Calculated properties

PBE+D3 predicts that (POCl3)(Cl2) [Cm, monoclinic] has a magnetization M of 0.00 Bohr magnetons per atom.